We ran DD-PBE0 on HSE06 geometries on the titanium–nitrogen complex (Ti<sub>Hf</sub>–N<sub>O</sub>) in hafnium dioxide in Pca2<sub>1</sub> (charge 0, spin 1/2, on the O site with 3 Hf at a mean 2.10 Å, about C1 symmetry) (remark: this charge is never the stable one; the electron may be partly the host's own) and found that its net spin on all the Hf atoms is -0.01 electrons, its net spin on all the N atoms is 0.84 electrons, its net spin on all the O atoms is 0.19 electrons and its net spin on all the Ti atoms is -0.02 electrons. We ran r2SCAN on HSE06 geometries on zirconium-site yttrium in ordered Hf<sub>0.5</sub>Zr<sub>0.5</sub>O<sub>2</sub> in Pc (polar orthorhombic phase, Hf and Zr in alternate (001) planes, charge 0, spin 1/2, about C1 symmetry) (remark: a lower, rearranged state exists) and found that its net spin on all the Hf atoms is -0.03 electrons, its net spin on all the O atoms is 1.04 electrons, its net spin on all the Y atoms is 0.00 electrons and its net spin on all the Zr atoms is -0.01 electrons.